Calculated properties

- Sr-doped monoclinic HfO₂ (P21/c) with Sr on 3.12% of cation sites and charge-compensating vacancies on 1.56% of O sites, coherent with the (001) plane of the polar phase at +2% biaxial strain, in its own most stable orientation, one SQS supercell (Hf₃₁SrO₆₃): LDA (remark: not checked against measurements) theoretical band gap (counting any defect levels) 3.74 eV
- β-gallium oxide (space group C2/m), H_O defect, 4i Wyckoff site, 3 Ga neighbours, mean distance 1.87 Å, most favourable growth conditions, Δμ_H = -0.71 eV and Δμ_O = -3.37 eV relative to the elemental phases: r²SCAN with HSE06 band edges (remark: not checked against measurements) formation energy with Fermi level at valence band top (charge +1) -1.59 eV, formation energy with Fermi level at valence band top (charge -1) 6.69 eV, formation energy with Fermi level in mid gap 0.51 eV
- amorphous 2:3:1 indium-gallium-zinc oxide, In atom (bonded to 5 O; 2.88 Å from the defect) at an O vacancy holding two H (charge +2; as one H on metal and a hydroxyl; the missing O was bonded to 2 In, 1 Ga and 1 Zn; nearest metals Ga at 1.8 Å, In at 2.2 Å, Zn at 2.5 Å, In at 2.5 Å and In at 3.6 Å): LAK on r²SCAN geometries (remark: such values missed their lab check, which had only other elements; a learned potential made the glass; the sign means little, as η is near 1) quadrupole coupling C_Q of ¹¹⁵In -74 MHz
- low-density a-InGaZnO₄ model with ρ = 5.53 g·cm⁻³, O atom (bonded to 1 Ga and 3 Zn; 3.51 Å from the defect) at an O vacancy holding one H (charge -1; as H on metal; the missing O was bonded to 1 In, 1 Ga and 1 Zn; nearest metals Ga at 1.8 Å, Zn at 1.9 Å, In at 2.6 Å, Ga at 2.8 Å and Ga at 3.4 Å): r2SCAN (remark: not checked against measurements; a learned potential made the glass; metals trap two of the electrons, and in HSE06 such forms are almost never as stable as charge +1; without the cell's charged background, about 0.2 eV higher per unit of positive charge; with the core hole its sign may differ) initial-state O 1s binding-energy shift (relative to its element's mean in the defect-free film) 0.44 eV, initial-state O 1s binding-energy shift (relative to the same atom without the defect) 0.37 eV